Calculated properties

Task: estimate the HSE06 result for Rh substituting for Li in ferroelectric LiTaO3 (R3c) (1 in 8) (remark: doubtful: it includes the strain energy of another functional's geometry).
Answer: ΔE_sub 4.8 eV

Q: What does LAK give for Co3NiSi4 (P4/mmm)?
A: The density of states N(E) averaged over approximately EF ± 0.4 eV is 0.348 states/eV per atom, the spin polarization P close to the Fermi level is -39.46 % and the largest local spin magnetic moment μ_spin is 1.125 μ_B.

Q: What does PBEsol+DMFT give for WRhNi6 (I4/mmm)?
A: The maximum dynamically screened moment of a d shell in the paramagnetic state is 0.289 μ_B, the maximum equal-time d-shell moment is 1.235 μ_B and the quasiparticle mass enhancement is 1.829.

Q: What does LDA give for Co2NiTe6 (P-31m) (remark: without LO-TO splitting)?
A: The highest phonon wavenumber at q = 0 (without LO–TO splitting) is 250 1/cm.

Q: What does HSE06 give for Ag2CdGeSe3Te(0 1 0) (Cm) (film thickness 16.8 Å)?
A: The average distance from each atom to its closest neighbor is 2.499 Å, the height difference between the highest and lowest nuclei in the film is 16.66 Å and the shortest interatomic distance is 2.299 Å.

Q: What does HSE06 give for CdPbS2 (C2/m)?
A: The cell volume per atom is 23 Å^3/atom.

Task: estimate the PET-OMat-S (machine-learned potential) result for Sb2AsTeS (C2/m) (remark: doubtful: it includes the strain energy of another functional's geometry).
Answer: ΔE_mix vs. C2/m Sb2AsS2 and C2/m Sb2AsTe2 0.851 meV per atom

Q: What does MS-PBEl give for VAu (P4/nmm)?
A: The density of states N(E) averaged over approximately EF ± 0.4 eV is 1.018 states/eV per atom.

Task: estimate the r2SCAN result for B2 NiAl (Pm-3m).
Answer: unit-cell edge length a 2.863 Å
When it is measured, a = 2.89 Å (CsCl type, phase in Cr-NiAl eutectic).

Task: estimate the SCAN+rVV10 result for Ta2RuNiSi2(11-20) (R3m) (film thickness 10.2 Å).
Answer: calculated bandgap 0.0 eV

Q: What does HISS+SOC give for Na2TlPO4 (I-42m)?
A: The calculated bandgap is 5.0 eV.

Q: What does r2SCAN+D3(BJ) give for CuZn2P2O8(0 0 1) (P-1) (film thickness 12.3 Å)?
A: The EA is 5.9 eV.